Simulation summary

gas-phase electron–WO2Cl2 collision process yielding the WO2Cl⁺ fragment ion, a neutral Cl atom and 2 free electrons / PBE0-D3(BJ)//ωB97X-D3(BJ) (remark: not checked against measurements) / thermochemical threshold energy at 0 K 14.09 eV